Simulation summary

compound & system & theory & remark & result \\
\hline
InGaZnO₄ (amorphous, quench rate = 270 K/ps) & Ga atom (bonded to 4 O; 3.32 Å from the defect) at an O vacancy (charge +2; the missing O was bonded to 1 In, 1 Ga and 2 Zn; nearest metals Ga at 2.2 Å, In at 2.4 Å, Zn at 2.7 Å, Zn at 2.9 Å and Ga at 3.3 Å) & r²SCAN & such values missed their lab check; a learned potential made the glass & quadrupole coupling C_Q of ⁷¹Ga 10.8 MHz; field-gradient asymmetry η 0.84 \\
amorphous Ga2O3 & Ga atom (bonded to 4 O; to 5 O without the defect; 3.85 Å from the defect) at an O vacancy (charge 0; the missing O was bonded to 3 Ga; nearest metals Ga at 1.5 Å, Ga at 1.6 Å, Ga at 2.5 Å, Ga at 3.3 Å and Ga at 3.3 Å) & r²SCAN & such values missed their lab check; a learned potential made the glass & quadrupole coupling C_Q of ⁷¹Ga 22.8 MHz; field-gradient asymmetry η 0.37 \\
amorphous InGaZnO_x (In/Ga/Zn molar ratio 1/1/4) & Ga atom (bonded to 5 O at 1.84 to 2.01 Å), defect-free, quenched sample 2 & r²SCAN & such values missed their lab check; a learned potential made the glass & quadrupole coupling C_Q of ⁷¹Ga 18.3 MHz; field-gradient asymmetry η 0.39 \\
amorphous In-Ga-Zn oxide (In:Ga:Zn = 1:3:2) & Ga atom (bonded to 5 O at 1.86 to 2.07 Å), defect-free, quenched sample 2 & r2SCAN with semicore states & such values missed their lab check; a learned potential made the glass & quadrupole coupling C_Q of ⁷¹Ga 12.1 MHz \\
amorphous InGaZnO_x (In/Ga/Zn molar ratio 1/1/2) & Ga atom (bonded to 4 O; 3.05 Å from the defect) at an O vacancy (charge +2; the missing O was bonded to 1 In and 2 Ga; nearest metals In at 2.2 Å, Ga at 3.0 Å, Ga at 3.0 Å, Zn at 3.1 Å and Ga at 3.4 Å) & LAK on r2SCAN geometries & such values missed their lab check; a learned potential made the glass; the sign means little, as η is near 1 & quadrupole coupling C_Q of ⁷¹Ga -20.4 MHz \\
amorphous indium-gallium oxide (1:1 In:Ga) & Ga atom (bonded to 4 O; 3.58 Å from the defect) at interstitial H (charge -1; as H on metal; nearest metals Ga at 1.5 Å, In at 1.9 Å, In at 3.1 Å, Ga at 3.2 Å and Ga at 3.2 Å) & HSE06 on r2SCAN geometries & such values missed their lab check; a learned potential made the glass; usually not the lowest form at this charge & quadrupole coupling C_Q of ⁷¹Ga 34.9 MHz \\
amorphous In-Ga-Zn oxide (In:Ga:Zn = 5:1:3) & Ga atom (bonded to 5 O at 1.87 to 2.07 Å), defect-free, quenched sample 3 & LAK on r2SCAN geometries & such values missed their lab check; a learned potential made the glass & quadrupole coupling C_Q of ⁷¹Ga -11.3 MHz \\
amorphous InGaZnO_x (In/Ga/Zn molar ratio 3/2/1) & Ga atom (bonded to 5 O; 3.26 Å from the defect) at interstitial H (charge +1; as a hydroxyl; nearest metals Zn at 2.4 Å, Ga at 2.5 Å, In at 2.6 Å, In at 2.9 Å and Ga at 3.0 Å) & LAK on r2SCAN geometries & such values missed their lab check; a learned potential made the glass & quadrupole coupling C_Q of ⁷¹Ga -8.6 MHz \\